First-principles data

[r²SCAN+rVV10] ZrTe in P4/nmm: bare intraband plasma frequency ħω_p = 2.41 eV, minimum unscreened plasma energy over polarizations = 1.52 eV, lowest plasmon energy = 18.23 eV, solar energy absorption of an opaque layer = 54 %, VLT (10 nm film) = 33 %, spectral width of the hyperbolic regime = 0.00 eV
[r2SCAN] Mg5Au4Zn in P4/mmm: bare intraband plasma frequency ħω_p = 8.07 eV, minimum unscreened plasma energy over polarizations = 7.72 eV, lowest plasmon energy = 8.42 eV, −ε1/ε2 at 633 nm = 2.5, solar energy absorption of an opaque layer = 13 %, VLT (10 nm film) = 23 %
[r2SCAN] PrCuSb2 in P4/nmm: bare intraband plasma frequency ħω_p = 4.83 eV, minimum unscreened plasma energy over polarizations = 1.69 eV, lowest plasmon energy = 14.73 eV, solar energy absorption of an opaque layer = 46 %, VLT (10 nm film) = 28 %, spectral width of the hyperbolic regime = 0.32 eV
[r2SCAN] Ti-V-Al compound Ti2VAl in Cmcm: bare intraband plasma frequency ħω_p = 2.11 eV, minimum unscreened plasma energy over polarizations = 1.99 eV, lowest plasmon energy = 16.85 eV, solar energy absorption of an opaque layer = 45 %, VLT (10 nm film) = 18 %, spectral width of the hyperbolic regime = 0.00 eV
[r2SCAN] Ta-Ru-Pd compound TaRu2Pd in P4/mmm: bare intraband plasma frequency ħω_p = 6.10 eV, minimum unscreened plasma energy over polarizations = 5.62 eV, lowest plasmon energy = 10.02 eV, solar energy absorption of an opaque layer = 36 %, VLT (10 nm film) = 9 %, spectral width of the hyperbolic regime = 0.00 eV
[r2SCAN] Mg-Pd-Au compound Mg8Pd2Au in C2/m: bare intraband plasma frequency ħω_p = 6.26 eV, minimum unscreened plasma energy over polarizations = 5.52 eV, lowest plasmon energy = 10.65 eV, −ε1/ε2 at 633 nm = 1.3, solar energy absorption of an opaque layer = 20 %, VLT (10 nm film) = 29 %
[r2SCAN] Sc2Ni21B6 (scandium nickel boride) in Fm-3m: bare intraband plasma frequency ħω_p = 2.90 eV, lowest plasmon energy = 9.71 eV, −ε1/ε2 at 633 nm = 0.16, solar energy absorption of an opaque layer = 39 %, VLT (10 nm film) = 26 %, absorptive part ε2 of the interband dielectric function averaged from 800 to 2500 nm = 54
[r2SCAN] Sc5ZrPt4 in P4/mmm: bare intraband plasma frequency ħω_p = 5.21 eV, minimum unscreened plasma energy over polarizations = 2.98 eV, lowest plasmon energy = 12.39 eV, −ε1/ε2 at 633 nm = 0.81, solar energy absorption of an opaque layer = 35 %, VLT (10 nm film) = 44 %
[r2SCAN] Hf4BC2 in Cmcm: bare intraband plasma frequency ħω_p = 3.03 eV, minimum unscreened plasma energy over polarizations = 2.35 eV, lowest plasmon energy = 19.93 eV, solar energy absorption of an opaque layer = 50 %, VLT (10 nm film) = 29 %, spectral width of the hyperbolic regime = 0.00 eV
[r2SCAN] ScRhPtAu in Pmmm: bare intraband plasma frequency ħω_p = 4.32 eV, minimum unscreened plasma energy over polarizations = 4.11 eV, lowest plasmon energy = 11.25 eV, solar energy absorption of an opaque layer = 43 %, VLT (10 nm film) = 11 %, spectral width of the hyperbolic regime = 0.00 eV
[r2SCAN] Nb-Mo-Cr compound NbMo4Cr in P4/mmm: bare intraband plasma frequency ħω_p = 6.02 eV, minimum unscreened plasma energy over polarizations = 5.53 eV, lowest plasmon energy = 11.07 eV, −ε1/ε2 at 633 nm = 0.08, solar energy absorption of an opaque layer = 34 %, VLT (10 nm film) = 14 %
[r2SCAN] Ti-Ta-Mo compound TiTa3Mo4 in P4/mmm: bare intraband plasma frequency ħω_p = 7.61 eV, lowest plasmon energy = 11.11 eV, −ε1/ε2 at 633 nm = 0.14, solar energy absorption of an opaque layer = 33 %, VLT (10 nm film) = 26 %, spectral width of the hyperbolic regime = 0.00 eV